Calculations on O24P6Sb2TiV3 (P1, No. 1) with r2SCAN+U yield a mh* at 14° from [10−1] of 34 m_0. Calculations on Sn(SeO3)2 (tin(IV) selenite) (Pa-3, No. 205) with r2SCAN yield an energy separation between the two highest valence bands of 0.00 eV. With r2SCAN, we obtain for the palladium platinum antimonide PdPt14Sb (Cmmm, No. 65) an average QTAIM charge of Pd of 0.05 e, an average QTAIM charge of Pt of -0.08 e and an average QTAIM charge of Sb of 1.04 e. With r2SCAN, we obtain for the scandium thallium boride Sc3TlB (Pm-3m, No. 221) an unscreened Drude plasma energy of 2.84 eV, a lowest plasmon energy of 7.79 eV, a solar absorptance at zero transmittance of 52 %, a visible light transmission (VLT) through a 10 nm film of 28 % and an average interband dielectric loss factor ε″ over the 800–2500 nm band of 22.